When CuAu-type NbIr(100) on top of cubic ZrMo2(100) is calculated with r²SCAN+rVV10, the work of separation per unit area is 5.39 J/m2, the minimum distance across the interface d_min is 2.52 Å and the Φ(NbIr) − Φ(ZrMo2) is 0.696 eV. When cubic TiN(100) on top of rutile-type RuO2(110), coincidence cell 2 is calculated with r²SCAN+rVV10, the work of separation per unit area is 2.32 J/m2, the minimum distance across the interface d_min is 1.84 Å and the Φ(TiN) − Φ(RuO2) is -2.68 eV.